Simulation summary

Crystal, Space group, Case, Method, Remark, Result
Ag₂AuPt, R3̄m, -, TM, -, density of states within about 0.2 eV of the Fermi level 0.347 states/eV per atom; mean Fermi velocity 9.467 10⁵ m/s
AlTi₃O, Cmcm, "(110) face, thickness t = 11.6 Å", DFT-r2SCAN, -, density of states within about 0.2 eV of the Fermi level 0.770 states/eV per atom
SnPd₅, C2/m, "(010) face, thickness t = 8.0 Å", DFT-HSE06, -, density of states within about 0.2 eV of the Fermi level 0.369 states/eV per atom
Ca2Pd3, -, "(110) film, about 9 Å thick, with Sr for the outermost Ca", optPBE-vdW, -, density of states within about 0.2 eV of the Fermi level 0.434 states/eV per atom
ZrTaC2, Pmmn, -, DFT (LDA), -, density of states within about 0.2 eV of the Fermi level 0.283 states/eV per atom
NbHfCN, P3m1, -, DFT-r2SCAN, -, density of states within about 0.2 eV of the Fermi level 0.281 states/eV per atom
AlNbZrC, P6̄m2, "(112̄0) face, thickness t = 4.8 Å", DFT-PBEsol, -, density of states within about 0.2 eV of the Fermi level 0.646 states/eV per atom
Li2OsCl6, R-3, "sheet, 2 layers", r²SCAN+rVV10, -, density of states within about 0.2 eV of the Fermi level 0.501 states/eV per atom; spin polarisation near the Fermi level -100 %; largest spin moment on one atom 1.317 μB
WPd3Cu2, P4/mmm, "(110) surface, 7.8 Å film", r²SCAN+SOC, doubtful, density of states within about 0.2 eV of the Fermi level 0.671 states/eV per atom
Al₂Ag₂Ba, P4/nmm, "(100) face, thickness t = 4.6 Å", r²SCAN+SOC, -, density of states within about 0.2 eV of the Fermi level 0.521 states/eV per atom
Al₃Co₄Ta, I4/mmm, "(100) face, thickness t = 4.1 Å", HSE12, -, density of states within about 0.2 eV of the Fermi level 0.181 states/eV per atom; spin polarisation near the Fermi level 14.29 %; largest spin moment on one atom 1.731 μB
RhLaSb₂, P4/nmm, -, DFT-r2SCAN, -, density of states within about 0.2 eV of the Fermi level 0.734 states/eV per atom
ZnLa₂Ca, P4mm, -, rev-vdW-DF2, -, density of states within about 0.2 eV of the Fermi level 1.151 states/eV per atom; mean Fermi velocity 2.836 10⁵ m/s
SnZn₂Au₈, C2/m, "(100) face, thickness t = 21.2 Å", vdW-DF2, -, density of states within about 0.2 eV of the Fermi level 0.287 states/eV per atom
Ca2PtPd, Fm-3m, "(110) surface, 4.9 Å film", r²SCAN+SOC, -, density of states within about 0.2 eV of the Fermi level 0.381 states/eV per atom
Y2Sb, -, "(001) film, about 8 Å thick, with Lu for the outermost Y", DFT-r2SCAN, -, density of states within about 0.2 eV of the Fermi level 0.756 states/eV per atom